When the recoil ejection of Hf(NH3) from the surface of aminated monoclinic HfO2(001), with 3.8 bridging NH2 and 3.8 bridging OH per nm², then modified (added HF: 0.9 per nm²) (kick away from the surface along its normal, on Hf(NH3) as a whole, 5 Hf-O and 1 Hf-F anchoring bonds, Hf 2.72 Å below the topmost atom, 1.06 nm² cell, 0 K) is calculated with r2SCAN, the average Bader charge on the bonded F neighbours prior to recoil is -0.77 e and the average Bader charge on the bonded O neighbours prior to recoil is -1.32 e.